Calculated properties

We ran PBE+D3(BJ) on PS3Zn (space group No. 12) and found that its theoretical E_g^dir is 2.384 eV.

We ran rVV10 on a sheet of BrPZn2 (space group No. 160) (4 layers) and found that its E_vac − E_F is 4.28 eV.

In experiments on bulk In2O3 (corundum type, R-3c), the band gap is 3.0 eV (approximate). When the (0001) surface of corundum-type In2O3 (space group R-3c) (9.7 Å film) is calculated with HSE06@PBE, the theoretical energy band gap is 2.81 eV.

We ran GGA-PBEsol on N on the O site in columbite titania (1 in 16) and found that its total spin moment per cell is 1 μB and its maximum atom-resolved spin moment is 0.540 μB.

We ran LDA on the (10-10) surface plane of dicalcium nitride hydride (space group No. 164) (6.0 Å film) (remark: doubtful: it includes the strain energy of another functional's geometry) and found that its surface energy σ is 0.59 J/m2.

We ran GGA-PBEsol on zinc-blende gallium(III) antimonide and found that its mean atomic volume is 28.6 Å³ per atom.

When Sb substituting for Se (site 7 of 7) in Nb2W2SSe7 (space group Pm) (7.14% Sb) is calculated with r2SCAN+D3(BJ), the lattice parameter a is 5.751 Å, the b-axis lattice constant is 3.323 Å, the c-axis lattice parameter is 13.23 Å, the average of the 3 shortest interatomic distances from the doping site is 2.903 Å and the relative change in mean atomic volume is 0.604 %.

When α-PtO2 (space group P-3m1) is calculated with SevenNet-l3i5+D3(BJ) (machine-learned potential), the mean atomic volume is 11.9 Å³ per atom.

We ran r²SCAN on GaN8Sc6Y (space group No. 2) and found that its mean atomic volume is 11.7 Å³ per atom.

When InPrPt4 (space group No. 216) is calculated with GGA-PBEsol, the lattice parameter a is 7.572 Å.

When a (100) film of HfTi2 (about 7 Å thick ({111} on the underlying cubic axes), with Ta for the outermost Ti) is calculated with GGA-PBEsol, the mean nearest-neighbour (NN) spacing is 2.817 Å, the vertical distance between the top and bottom atoms is 5.236 Å and the distance from a substituent to the closest unsubstituted atom of the slab is 2.740 Å.

We ran GGA-PBEsol on CdHg3SeTe3 (space group No. 160) and found that its lattice parameter a is 9.069 Å, its c-axis lattice parameter is 11.14 Å, its mass density is 7.381 g/cm³, its mean nearest-neighbour (NN) spacing is 2.730 Å and its mean nearest-neighbour (NN) distance of selenium for a coordination number of 4 is 2.694 Å.

We ran PBE+D3(BJ) on Bi4S3Se2Te (space group No. 10) (remark: doubtful) and found that its directionally averaged hole effective mass (harmonic mean) is 0.201 mₑ.

We ran GGA-PBEsol on a sheet of Bi2Se2Te and found that its IP is 6.00 eV.

We ran r²SCAN on a sheet of Se8Sn3Ta and found that its lattice parameter a is 6.662 Å, its b-axis lattice constant is 7.635 Å and its vertical distance between the top and bottom atoms is 3.153 Å.

We ran PBEsol+D3(BJ) on the (11-20) surface plane of ordered Cd0.5Zn0.5O (space group No. 156) (5.2 Å film) (remark: doubtful: it includes the strain energy of another functional's geometry) and found that its surface energy σ is 1.04 J/m2.